Computed values

- SnS₂O₆F₂ [P2₁/c, No. 14], element: F, hole: whole: r²SCAN, with a whole hole F K-edge energy at the first inflection point (full core hole) 688.4 eV, position of the lowest-energy peak in the fluorine K-edge X-ray absorption spectrum calculated with a full 1s core hole 688.8 eV, X-ray absorption cross section at the first maximum of the fluorine K edge in the full-core-hole approximation 1.321 Mb, F K-edge XANES main peak position with a full core hole 688.8 eV